DFT results

Q: What does HSEsol give for Ba16Al7TiSnSb7S40 (Cm)?
A: The average volume per atom is 26 Å3/atom.